{"formula": "tetragonal HfZr3O8", "sg": "P-4m2", "case": "+1.8% shear strain between [110] and [001]", "xc": "HSE06@PBE", "theoretical energy gap [eV]": 6.17}
{"formula": "rhombohedral CaCo2ZrO6", "sg": "R32", "case": "at 1.5 GPa", "xc": "PBEsol", "length of lattice vector a [angstrom]": 5.263, "length of lattice vector c [angstrom]": 11.94, "volumetric mass density [g/cm^3]": 6.005, "⟨dNN⟩ [angstrom]": 1.931, "shortest bond length from Co to its first coordination sphere [angstrom]": 1.874, "longest Co–X distance (X = first-shell neighbor) [angstrom]": 1.902}